Relaxed structures from a DFT study of these cases:
- tetrakis(dimethylamido)hafnium adsorbed on a full inhibitor layer of 1-octanethiol (bound by OctSH → C8H17S* + ½ H2; 5.7 per nm²) on bare Ru(0001)
- the reaction Hf(NMe2)4 → C8H23HfN4* + H* (by C-H scission; Hf(NMe2)4 = tetrakis(dimethylamido)hafnium) at a full inhibitor layer of 1-octanethiol (bound by OctSH → C8H17S* + ½ H2; 5.7 per nm²) on bare Ru(0001)
- the reaction [C8H17S]* + Hf(NMe2)4 → NMe2* + [C8H17S]Hf(NMe2)3 (Hf(NMe2)4 = tetrakis(dimethylamido)hafnium) at a full inhibitor layer of 1-octanethiol (bound by OctSH → C8H17S* + ½ H2; 5.7 per nm²) on bare Ru(0001)
- the reaction Hf(NMe2)4 → Hf(NMe2)3* + NMe2* (Hf(NMe2)4 = tetrakis(dimethylamido)hafnium) at a full inhibitor layer of 1-octanethiol (bound by OctSH → C8H17S* + ½ H2; 5.7 per nm²) on bare Ru(0001)
- tetrakis(dimethylamido)hafnium adsorbed on a full inhibitor layer of 1-octanethiol (bound by OctSH → C8H17S* + ½ H2; 5.7 per nm²), less one molecule per cell, on bare Ru(0001)
- the reaction Hf(NMe2)4 → C8H23HfN4* + H* (by C-H scission; Hf(NMe2)4 = tetrakis(dimethylamido)hafnium) at a full inhibitor layer of 1-octanethiol (bound by OctSH → C8H17S* + ½ H2; 5.7 per nm²), less one molecule per cell, on bare Ru(0001)
- the reaction [C8H17S]* + Hf(NMe2)4 → NMe2* + [C8H17S]Hf(NMe2)3 (Hf(NMe2)4 = tetrakis(dimethylamido)hafnium) at a full inhibitor layer of 1-octanethiol (bound by OctSH → C8H17S* + ½ H2; 5.7 per nm²), less one molecule per cell, on bare Ru(0001)
- the reaction Hf(NMe2)4 → Hf(NMe2)3* + NMe2* (Hf(NMe2)4 = tetrakis(dimethylamido)hafnium) at a full inhibitor layer of 1-octanethiol (bound by OctSH → C8H17S* + ½ H2; 5.7 per nm²), less one molecule per cell, on bare Ru(0001)

They can include metastable forms and reference structures, such as a clean host or a free molecule. Learned potentials proposed many of the starting structures, and made any amorphous part.

A slab (C80H177HfN4Ru100S9), relaxed in r2SCAN+rVV10 with the first 50 atoms held:
371
Lattice="13.485 0 0 -6.7425 11.6784 0 0 0 40" pbc="T T F"
Ru 0 1.557 6
Ru 2.697 1.557 6
Ru 5.394 1.557 6
Ru 8.091 1.557 6
Ru 10.788 1.557 6
Ru -1.349 3.893 6
Ru 1.348 3.893 6
Ru 4.045 3.893 6
Ru 6.742 3.893 6
Ru 9.439 3.893 6
Ru -2.697 6.229 6
Ru 0 6.229 6
Ru 2.697 6.229 6
Ru 5.394 6.229 6
Ru 8.091 6.229 6
Ru -4.046 8.564 6
Ru -1.349 8.564 6
Ru 1.348 8.564 6
Ru 4.045 8.564 6
Ru 6.742 8.564 6
Ru -5.394 10.9 6
Ru -2.697 10.9 6
Ru 0 10.9 6
Ru 2.697 10.9 6
Ru 5.394 10.9 6
Ru 1.348 0.779 8.126
Ru 4.045 0.779 8.126
Ru 6.742 0.779 8.126
Ru 9.439 0.779 8.126
Ru 12.136 0.779 8.126
Ru 0 3.114 8.126
Ru 2.697 3.114 8.126
Ru 5.394 3.114 8.126
Ru 8.091 3.114 8.126
Ru 10.788 3.114 8.126
Ru -1.349 5.45 8.126
Ru 1.348 5.45 8.126
Ru 4.045 5.45 8.126
Ru 6.742 5.45 8.126
Ru 9.439 5.45 8.126
Ru -2.697 7.786 8.126
Ru 0 7.786 8.126
Ru 2.697 7.786 8.126
Ru 5.394 7.786 8.126
Ru 8.091 7.786 8.126
Ru -4.046 10.121 8.126
Ru -1.349 10.121 8.126
Ru 1.348 10.121 8.126
Ru 4.045 10.121 8.126
Ru 6.742 10.121 8.126
Ru 0.003 1.539 10.249
Ru 2.699 1.559 10.236
Ru 5.395 1.551 10.242
Ru 8.09 1.56 10.232
Ru -1.352 3.899 10.241
Ru 4.049 3.902 10.23
Ru 9.44 3.892 10.228
Ru -2.687 6.229 10.241
Ru 0.006 6.235 10.225
Ru 2.688 6.237 10.237
Ru 8.1 6.228 10.24
Ru 4.041 8.571 10.242
Ru -5.396 10.891 10.245
Ru -0.01 10.9 10.234
Ru 5.39 10.898 10.228
Ru 10.788 1.554 10.255
Ru 1.355 3.905 10.252
Ru 6.759 3.893 10.253
Ru 5.393 6.24 10.256
Ru 1.337 8.544 10.282
Ru -4.045 8.572 10.259
Ru -1.331 8.56 10.283
Ru 6.741 8.563 10.259
Ru -2.709 10.895 10.255
Ru 2.702 10.9 10.265
Ru 1.393 0.798 12.32
Ru 4.085 0.765 12.313
Ru 6.75 0.798 12.294
Ru 9.449 0.762 12.324
Ru 12.127 0.807 12.305
Ru 0.002 3.084 12.295
Ru 2.701 3.147 12.294
Ru 5.383 3.127 12.293
Ru 8.114 3.128 12.317
Ru 10.798 3.118 12.308
Ru -1.345 5.444 12.295
Ru 1.405 5.441 12.323
Ru 4.079 5.419 12.296
Ru 6.729 5.476 12.317
Ru 9.452 5.462 12.283
Ru 8.096 7.736 12.321
Ru -2.713 7.756 12.328
Ru 2.747 7.791 12.324
Ru 5.408 7.797 12.325
Ru -1.337 10.138 12.303
Ru 1.347 10.135 12.297
Ru 4.059 10.148 12.328
Ru 6.77 10.14 12.309
Ru -4.065 10.102 12.352
Ru -0.018 7.822 12.598
S 2.742 1.675 14.03
S 0.002 5.988 14.032
S 8.022 1.579 14.051
S 12.1 2.354 14.124
S 5.442 4.66 14.117
S 3.951 8.671 14.102
S 9.417 6.911 14.16
S -0.189 9.533 14.179
S -5.515 10.421 14.272
H 10.079 4.885 15.312
H 8.323 5.111 15.328
H 4.098 6.204 15.391
H 7.514 8.272 15.363
H 12.73 0.482 15.486
H 10.977 0.766 15.522
C 9.282 5.606 15.507
H -1.965 8.605 15.516
H 2.344 9.719 15.519
C 11.956 1.246 15.607
C 4.486 5.208 15.612
H -1.906 10.366 15.606
H 6.58 0.589 15.677
C 7.206 1.485 15.708
H 6.553 2.362 15.734
H 3.644 4.513 15.677
H -1.166 4.881 15.748
C 3.024 8.883 15.7
C 7.434 9.321 15.656
C -1.298 9.458 15.672
C 2.157 1.81 15.77
H 1.683 2.794 15.82
C -0.561 5.792 15.777
H 2.424 7.973 15.793
H 6.375 9.56 15.776
H 1.391 1.037 15.872
H -1.227 6.642 15.949
H 3.7 0.651 16.711
H 4.043 2.375 16.661
H 1.113 4.791 16.688
H 8.799 0.543 16.796
C 3.242 1.642 16.816
H 8.877 2.302 16.786
H -0.433 2.615 16.84
C 5.361 5.189 16.85
C 0.51 5.693 16.845
H 6.123 5.976 16.766
H 1.201 6.542 16.783
H 4.451 10.042 16.815
C 8.187 1.453 16.861
C 12.119 2.039 16.886
H 5.906 4.238 16.9
C 9.371 6.234 16.881
C 3.901 9.098 16.914
H -4.27 9.196 16.862
C -5.265 9.654 16.914
H 11.306 2.771 16.967
H -3.189 6.819 16.957
H 8.55 6.946 17.005
H 4.655 8.303 16.978
H 0.123 8.493 16.965
C -0.502 9.393 16.957
H 0.193 10.242 16.994
H -5.095 10.738 16.956
H 10.135 4.488 17.9
H 12.929 0.398 18.022
H 8.388 4.665 17.998
C 9.332 5.226 18.027
C 12.141 1.156 18.128
C 4.557 5.37 18.133
H 3.985 6.306 18.09
H 11.193 0.606 18.205
H 6.698 0.701 18.229
C 7.458 1.494 18.201
C 2.637 1.799 18.208
H 3.813 4.565 18.205
H -0.876 4.827 18.244
C -0.162 5.661 18.216
H 2.451 8.205 18.229
H 7.262 8.162 18.161
H -2.066 8.55 18.182
C 3.065 9.116 18.192
C 7.501 9.234 18.191
C -1.389 9.415 18.198
H 6.533 9.747 18.237
H 2.353 9.95 18.153
H -2.038 10.301 18.171
H 1.821 1.072 18.325
H 6.904 2.439 18.279
H 2.162 2.787 18.279
H -0.764 6.572 18.33
H 8.906 0.387 19.347
H 4.108 0.654 19.291
H 4.416 2.381 19.284
H -0.159 2.495 19.324
H 1.35 4.611 19.347
H 6.135 6.207 19.336
C 8.383 1.352 19.401
C 3.616 1.633 19.362
C -1.114 1.957 19.401
H 9.163 2.123 19.353
H 6.058 4.455 19.371
C 5.435 5.361 19.377
C 0.779 5.547 19.408
C 9.481 5.922 19.374
H 1.521 6.355 19.376
H -3.053 6.474 19.385
H -4.23 9.017 19.422
H 11.594 2.73 19.482
H 8.693 6.679 19.472
H 4.63 8.395 19.482
H 0.102 8.549 19.486
C 3.891 9.208 19.468
C -0.58 9.409 19.488
C -5.192 9.543 19.454
H 4.47 10.14 19.465
H 0.064 10.298 19.514
H -4.946 10.615 19.473
H 10.213 4.236 20.499
H 13.148 0.342 20.595
H 8.474 4.46 20.593
C 9.43 5.001 20.583
H 11.412 0.574 20.736
C 12.367 1.112 20.666
C 7.65 1.457 20.732
C 2.925 1.756 20.715
H 3.953 4.562 20.715
H -0.73 4.794 20.741
C 4.648 5.412 20.678
C 0.016 5.6 20.726
H 4.021 6.313 20.694
H 7.307 8.102 20.71
H 2.445 8.217 20.715
H -2.062 8.462 20.727
C 3.04 9.141 20.73
C 7.549 9.174 20.729
C -1.439 9.368 20.744
H 2.31 9.961 20.723
H -2.144 10.21 20.735
H 6.854 0.7 20.773
H 2.129 1.001 20.779
H 7.138 2.428 20.786
H 2.416 2.728 20.772
H -0.555 6.537 20.768
H 6.584 9.694 20.751
H 4.385 0.643 21.839
H 9.072 0.328 21.89
C 8.569 1.304 21.935
C 3.856 1.603 21.909
C -0.913 1.932 21.931
H 9.367 2.056 21.876
H 0.061 2.44 21.888
H 4.635 2.377 21.871
H 6.189 4.507 21.876
H 1.454 4.554 21.947
C 5.538 5.391 21.912
C 9.6 5.754 21.897
H -2.921 6.281 21.889
H 6.211 6.259 21.889
H 11.817 2.729 21.966
C 0.89 5.496 21.968
H 1.643 6.295 21.958
H 8.829 6.532 21.969
H 4.594 8.384 22.015
H 0.098 8.571 22.024
H -4.197 8.974 21.982
C 3.853 9.195 22.016
C -0.626 9.398 22.03
C -5.163 9.492 22
H 4.432 10.128 22.043
H -4.927 10.566 22.023
H -0.025 10.317 22.059
H 10.3 4.086 23.053
H 8.567 4.329 23.123
C 9.526 4.86 23.126
H 13.251 0.327 23.192
H 11.517 0.59 23.229
C 12.482 1.11 23.209
C 3.134 1.675 23.249
C 4.766 5.387 23.224
H 2.402 8.176 23.229
H 2.352 0.905 23.275
C 7.854 1.438 23.273
H 7.322 2.398 23.303
H 2.608 2.635 23.327
H 4.115 4.505 23.256
H -0.671 4.775 23.252
C 0.081 5.573 23.257
H 4.097 6.256 23.254
H -0.48 6.516 23.27
H 7.353 8.041 23.25
H -2.075 8.391 23.256
C 2.996 9.098 23.272
C 7.567 9.117 23.268
C -1.481 9.314 23.287
H 6.591 9.615 23.267
H 2.267 9.917 23.277
H -2.21 10.133 23.282
H 7.077 0.668 23.352
H 4.616 0.548 24.353
C 4.074 1.496 24.432
H 9.595 2.101 24.375
H 6.368 4.542 24.414
C 5.687 5.397 24.436
C 9.687 5.625 24.432
H 9.306 0.365 24.477
C 8.813 1.341 24.452
C -0.85 1.956 24.465
H 4.823 2.294 24.466
H 0.135 2.431 24.498
H 11.886 2.752 24.493
H 1.493 4.525 24.527
C 0.933 5.465 24.513
H -2.828 6.129 24.473
H 6.302 6.301 24.452
H 8.913 6.39 24.533
C -5.161 9.472 24.539
H 1.664 6.277 24.57
H 4.526 8.296 24.585
H 0.036 8.517 24.619
H -4.207 8.941 24.594
C 3.811 9.124 24.558
C -0.665 9.356 24.572
H 4.382 10.053 24.643
H -0.076 10.276 24.634
H -4.938 10.543 24.571
H 9.616 4.964 25.298
H 12.521 1.36 25.372
H 3.547 1.49 25.388
H 8.305 1.481 25.406
H 5.131 5.353 25.374
H 0.322 5.501 25.417
H 3.172 9.044 25.441
H 7.751 9.228 25.437
H -1.304 9.311 25.457
H 1.415 0.693 26.035
H 6.261 0.678 26.115
H 6.655 3.116 26.288
H 3.299 3.74 26.603
H 1.204 2.16 27.002
H -3.801 10.545 26.962
C 1.347 1.078 27.065
C 6.184 0.663 27.213
H 1.928 4.69 27.199
H 3.562 5.381 27.211
C 6.54 3.024 27.38
C 2.988 4.456 27.379
H 0.433 0.646 27.505
H -1.221 11.511 27.476
H 7.185 0.427 27.607
N 5.682 1.916 27.734
N 2.518 0.754 27.843
H 7.552 2.905 27.8
H 6.131 3.965 27.753
C -4.022 11.001 27.94
H -4.911 10.494 28.344
H -3.188 10.771 28.612
Hf 3.889 2.004 28.701
N 3.21 3.913 28.705
C 2.851 4.843 29.749
H 1.79 5.129 29.69
H 3.439 5.77 29.685
N 4.198 1.363 30.607
H 6.281 1.573 30.687
H 3.028 4.398 30.73
H 2.144 0.971 30.845
C 5.457 1.216 31.306
C 3.084 0.881 31.399
H 5.657 0.164 31.563
H -3.536 11.5 31.674
H 5.465 1.784 32.247
H 2.976 1.449 32.335

A slab (C80H177HfN4Ru100S9), relaxed in r2SCAN+rVV10 with the first 50 atoms held:
371
Lattice="13.485 0 0 -6.7425 11.6784 0 0 0 40" pbc="T T F"
Ru 0 1.557 6
Ru 2.697 1.557 6
Ru 5.394 1.557 6
Ru 8.091 1.557 6
Ru 10.788 1.557 6
Ru -1.349 3.893 6
Ru 1.348 3.893 6
Ru 4.045 3.893 6
Ru 6.742 3.893 6
Ru 9.439 3.893 6
Ru -2.697 6.229 6
Ru 0 6.229 6
Ru 2.697 6.229 6
Ru 5.394 6.229 6
Ru 8.091 6.229 6
Ru -4.046 8.564 6
Ru -1.349 8.564 6
Ru 1.348 8.564 6
Ru 4.045 8.564 6
Ru 6.742 8.564 6
Ru -5.394 10.9 6
Ru -2.697 10.9 6
Ru 0 10.9 6
Ru 2.697 10.9 6
Ru 5.394 10.9 6
Ru 1.348 0.779 8.126
Ru 4.045 0.779 8.126
Ru 6.742 0.779 8.126
Ru 9.439 0.779 8.126
Ru 12.136 0.779 8.126
Ru 0 3.114 8.126
Ru 2.697 3.114 8.126
Ru 5.394 3.114 8.126
Ru 8.091 3.114 8.126
Ru 10.788 3.114 8.126
Ru -1.349 5.45 8.126
Ru 1.348 5.45 8.126
Ru 4.045 5.45 8.126
Ru 6.742 5.45 8.126
Ru 9.439 5.45 8.126
Ru -2.697 7.786 8.126
Ru 0 7.786 8.126
Ru 2.697 7.786 8.126
Ru 5.394 7.786 8.126
Ru 8.091 7.786 8.126
Ru -4.046 10.121 8.126
Ru -1.349 10.121 8.126
Ru 1.348 10.121 8.126
Ru 4.045 10.121 8.126
Ru 6.742 10.121 8.126
Ru 0.005 1.537 10.249
Ru 5.396 1.55 10.242
Ru 2.697 1.558 10.236
Ru 8.089 1.56 10.232
Ru -1.352 3.902 10.241
Ru 4.048 3.904 10.23
Ru 9.441 3.891 10.231
Ru -2.686 6.226 10.243
Ru 0.005 6.235 10.224
Ru 2.689 6.237 10.237
Ru 8.1 6.228 10.24
Ru 4.04 8.57 10.241
Ru -5.395 10.891 10.246
Ru -0.013 10.902 10.235
Ru 5.391 10.897 10.227
Ru 10.788 1.554 10.254
Ru 1.357 3.905 10.252
Ru 6.763 3.894 10.253
Ru 5.392 6.239 10.256
Ru 1.338 8.542 10.28
Ru -4.044 8.573 10.259
Ru -1.33 8.56 10.284
Ru 6.743 8.562 10.259
Ru -2.706 10.894 10.258
Ru 2.705 10.901 10.265
Ru 1.393 0.796 12.322
Ru 4.084 0.768 12.314
Ru 6.75 0.797 12.297
Ru 9.449 0.764 12.326
Ru 12.125 0.806 12.304
Ru 0.003 3.084 12.293
Ru 2.703 3.146 12.296
Ru 5.386 3.128 12.288
Ru 8.116 3.128 12.319
Ru 10.803 3.117 12.31
Ru -1.346 5.444 12.298
Ru 1.405 5.443 12.322
Ru 4.077 5.417 12.299
Ru 6.73 5.476 12.317
Ru 9.449 5.462 12.284
Ru 8.099 7.738 12.32
Ru -2.714 7.755 12.328
Ru 2.747 7.79 12.324
Ru 5.409 7.797 12.326
Ru -1.335 10.135 12.305
Ru 1.348 10.133 12.294
Ru 6.772 10.137 12.309
Ru 4.062 10.15 12.329
Ru -4.063 10.1 12.353
Ru -0.014 7.824 12.6
S 8.026 1.572 14.048
S 2.746 1.669 14.029
S 0.004 5.986 14.034
S 12.113 2.342 14.122
S 5.447 4.659 14.114
S 3.958 8.666 14.096
S 9.421 6.911 14.161
S -0.184 9.534 14.179
S -5.511 10.422 14.268
H 10.107 4.886 15.303
H 8.35 5.095 15.329
H 7.492 8.276 15.35
H 4.146 6.211 15.417
H 12.775 0.475 15.475
H 11.023 0.751 15.545
C 9.304 5.6 15.504
H -1.952 8.587 15.509
H 2.332 9.655 15.527
C 12 1.237 15.61
C 4.521 5.206 15.625
H -1.897 10.346 15.618
H 6.636 0.556 15.702
C 7.259 1.454 15.726
H 3.669 4.523 15.695
C 3.037 8.838 15.698
C 7.436 9.324 15.652
C -1.287 9.44 15.673
C 2.21 1.781 15.785
H 6.602 2.327 15.783
H -1.14 4.866 15.754
C -0.534 5.776 15.784
H 2.463 7.912 15.788
H 6.383 9.582 15.786
H 1.451 1.002 15.9
H 1.732 2.761 15.861
H -1.197 6.624 15.974
H 4.119 2.346 16.625
H 3.786 0.621 16.669
H 1.148 4.761 16.661
H 8.881 0.502 16.757
C 8.274 1.413 16.848
C 3.326 1.608 16.797
H 8.966 2.259 16.756
H -0.384 2.628 16.816
C 0.553 5.665 16.835
H 6.182 5.938 16.766
H 1.248 6.509 16.767
H -4.259 9.157 16.838
H 4.443 10.025 16.812
C 12.187 2.026 16.889
H 5.943 4.203 16.884
C 5.41 5.162 16.851
C 9.397 6.221 16.881
C 3.914 9.07 16.91
C -5.245 9.632 16.904
H 11.358 2.735 17.006
H -3.174 6.823 16.952
H 8.565 6.917 17.02
H 4.685 8.292 16.967
H 0.144 8.469 16.953
C -0.488 9.364 16.956
H 0.202 10.217 17.002
H -5.055 10.712 16.956
H 10.204 4.479 17.873
H 13.083 0.398 17.972
H 8.456 4.626 17.998
C 9.391 5.202 18.019
C 12.277 1.131 18.118
C 4.628 5.337 18.147
H 4.068 6.281 18.124
H 7.265 8.144 18.14
H 11.351 0.551 18.22
C 7.593 1.448 18.213
C 2.764 1.748 18.209
H 3.874 4.542 18.222
C -0.095 5.627 18.218
H 2.487 8.141 18.225
H -2.032 8.488 18.182
C 3.083 9.064 18.191
C 7.523 9.211 18.182
C -1.372 9.365 18.198
H 6.564 9.74 18.24
H 2.354 9.883 18.159
H -2.039 10.237 18.174
H 6.83 0.66 18.262
H 1.957 1.015 18.345
H 7.048 2.396 18.317
H 2.286 2.732 18.305
H -0.816 4.8 18.253
H -0.687 6.543 18.349
H 4.284 0.61 19.231
H 4.565 2.341 19.241
H 9.083 0.332 19.294
C 3.779 1.579 19.331
H 9.334 2.069 19.316
H -0.02 2.486 19.292
H 1.426 4.555 19.314
H 6.24 6.133 19.332
H 1.618 6.296 19.349
C 8.558 1.293 19.38
C -0.956 1.92 19.394
H 6.128 4.384 19.357
C 5.523 5.302 19.378
C 0.867 5.496 19.391
C 9.549 5.885 19.372
H -2.996 6.455 19.373
H -4.205 8.948 19.4
C -5.158 9.489 19.444
H 11.735 2.669 19.514
H 8.749 6.626 19.493
H 4.664 8.365 19.473
H 0.142 8.532 19.482
C 3.912 9.165 19.464
C -0.564 9.373 19.489
H 4.477 10.106 19.461
H 0.057 10.278 19.521
H -4.895 10.556 19.477
H -0.093 0.313 20.538
H 10.335 4.2 20.46
C 12.592 1.058 20.645
H 8.593 4.388 20.589
C 9.538 4.948 20.57
H 11.656 0.491 20.737
C 7.873 1.374 20.738
C 3.127 1.67 20.706
H 4.047 4.523 20.733
C 4.756 5.361 20.69
C 0.133 5.55 20.725
H 4.144 6.272 20.717
H 7.321 8.046 20.681
H 2.486 8.152 20.715
H -2.019 8.38 20.722
C 3.068 9.084 20.729
C 7.582 9.114 20.716
C -1.421 9.301 20.745
H 6.626 9.649 20.749
H 2.326 9.893 20.727
H -2.148 10.124 20.741
H 7.093 0.604 20.799
H 2.354 0.893 20.787
H 7.347 2.335 20.821
H 2.594 2.627 20.788
H -0.622 4.753 20.751
H -0.427 6.494 20.784
H 9.363 0.264 21.826
H 4.661 0.594 21.767
H 9.611 1.998 21.836
H 4.847 2.335 21.82
C 8.836 1.224 21.907
C 4.099 1.533 21.868
C -0.674 1.867 21.915
H 0.284 2.401 21.852
H 6.294 4.423 21.868
H 1.584 4.48 21.907
C 5.662 5.322 21.911
C 1.032 5.428 21.947
C 9.718 5.687 21.891
H -2.815 6.235 21.872
H 1.795 6.218 21.924
H 6.355 6.174 21.878
H -1.448 2.643 21.98
H 8.932 6.447 21.99
H 4.631 8.337 22.009
H 0.137 8.537 22.02
H -4.166 8.863 21.963
C 3.887 9.145 22.011
C -0.608 9.344 22.031
C -5.123 9.398 21.99
H 4.465 10.079 22.03
H -4.866 10.466 22.029
H -0.031 10.278 22.066
H 10.477 4.018 23.007
H 0.08 0.267 23.14
H 8.741 4.221 23.116
C 9.688 4.773 23.107
H 11.827 0.483 23.222
C 12.777 1.029 23.185
C 3.416 1.557 23.23
C 4.906 5.336 23.231
H 7.368 7.944 23.215
H 2.441 8.132 23.235
H -2.036 8.296 23.247
H 2.671 0.752 23.272
C 8.164 1.312 23.271
H 7.601 2.251 23.338
H 2.85 2.492 23.336
H 4.241 4.464 23.275
H -0.505 4.714 23.263
C 0.252 5.507 23.253
H 4.249 6.214 23.264
H -0.302 6.453 23.281
C 7.6 9.016 23.251
C 3.038 9.052 23.272
C -1.461 9.23 23.288
H 6.633 9.529 23.257
H 2.311 9.873 23.28
H -2.206 10.035 23.292
H 7.418 0.513 23.363
H 4.976 0.483 24.274
H 9.909 2.022 24.338
H 9.7 0.273 24.396
C 9.165 1.226 24.415
C 4.402 1.408 24.379
C -0.548 1.866 24.445
H 5.12 2.234 24.394
H 6.511 4.477 24.406
C 5.839 5.339 24.433
C 9.858 5.523 24.42
H 6.463 6.237 24.443
H 0.43 2.354 24.468
H -1.307 2.652 24.492
H 1.69 4.449 24.487
C 1.133 5.39 24.489
H -2.665 6.043 24.454
H 1.867 6.2 24.534
H 9.072 6.272 24.547
C -5.123 9.339 24.528
H 4.565 8.238 24.582
H 0.072 8.447 24.612
H -4.173 8.8 24.571
C 3.864 9.077 24.55
C -0.642 9.274 24.571
H 4.455 9.995 24.619
H -0.067 10.202 24.639
H -4.893 10.407 24.58
H -0.641 1.262 25.349
H 9.814 4.847 25.278
H 8.683 1.315 25.389
H 3.91 1.374 25.353
H 5.292 5.302 25.376
H 0.541 5.423 25.406
H 3.232 9.02 25.439
H 7.789 9.082 25.422
H -1.278 9.213 25.457
H 1.778 0.619 25.921
H 6.595 0.534 26.069
H 6.947 2.977 26.159
H 3.626 3.634 26.591
H -3.456 10.422 26.775
C 1.702 0.953 26.968
H 1.559 2.037 26.956
C 6.536 0.551 27.167
H 2.232 4.539 27.198
C 6.846 2.922 27.255
H 3.854 5.252 27.264
H 0.785 0.503 27.379
C 3.292 4.314 27.388
H -0.846 11.393 27.468
H 7.546 0.348 27.554
H 6.423 3.869 27.6
N 2.867 0.59 27.739
N 6.016 1.81 27.657
H 7.864 2.838 27.665
C -3.683 10.834 27.772
H -4.582 10.315 28.139
H -2.86 10.564 28.441
Hf 4.226 1.839 28.628
N 3.503 3.728 28.697
H 2.049 4.888 29.702
H 3.688 5.551 29.75
C 3.112 4.614 29.768
N 4.557 1.131 30.502
H 6.65 1.169 30.563
H 2.479 0.902 30.743
H 3.28 4.136 30.735
C 5.804 0.88 31.19
C 3.41 0.735 31.295
H -0.823 11.494 31.448
H -3.296 11.346 31.562
H 5.87 1.447 32.13
H 3.346 1.304 32.235
